Computed values

compound	system	method	remark	result
amorphous phase of In-Ga-Zn-O with 3:1:2 cation stoichiometry	In atom (bonded to 6 O; 2.57 Å from the defect) at interstitial H (charge +1; as a hydroxyl; nearest metals Zn at 2.3 Å, Zn at 2.3 Å, Zn at 2.5 Å, In at 2.6 Å and In at 2.7 Å)	LAK on r2SCAN geometries	such values missed their lab check, which had only other elements; a learned potential made the glass	¹¹⁵In nuclear quadrupole coupling constant (C_Q) -157 MHz
a-InGaZnO4 obtained at a quenching rate of 270 K ps⁻¹	In atom (with a share of the trapped electrons; neighbours O at 2.09, 2.27, 2.28 and 2.39 Å; nearest metal Zn at 2.77 Å; 1.59 Å from the defect) at an O vacancy (charge 0; the missing O was bonded to 1 In, 1 Ga and 2 Zn; nearest metals In at 1.6 Å, Zn at 1.8 Å, Ga at 2.3 Å, Zn at 2.8 Å and Ga at 3.4 Å)	LAK on r2SCAN geometries	such values missed their lab check, which had only other elements; a learned potential made the glass	¹¹⁵In nuclear quadrupole coupling constant (C_Q) -250 MHz; quadrupole asymmetry parameter η 0.75
a-InGaO (In:Ga = 1:2)	In atom (bonded to 5 O at 2.06 to 2.31 Å), defect-free, melt-quenched sample 2	DFT (r2SCAN)	such values missed their lab check, which had only other elements; a learned potential made the glass	¹¹⁵In nuclear quadrupole coupling constant (C_Q) 309 MHz; quadrupole asymmetry parameter η 0.62
amorphous In-Ga-Zn oxide (In:Ga:Zn = 3:1:1)	In atom (bonded to 5 O; to 6 O without the defect; 3.09 Å from the defect) at interstitial H (charge +1; as a hydroxyl; nearest metals Ga at 2.4 Å, Zn at 2.7 Å, Zn at 2.8 Å, Zn at 2.9 Å and Ga at 3.0 Å)	LAK on r2SCAN geometries	such values missed their lab check, which had only other elements; a learned potential made the glass	¹¹⁵In nuclear quadrupole coupling constant (C_Q) -413 MHz